Calculated properties

Within MACE-MPA-0 (machine-learned potential), InTaN$_2$O in C2/m, no. 12 is found to have a frequency of the lowest Γ-point optical mode (negative values denote imaginary frequencies) of -191.6 cm^-1.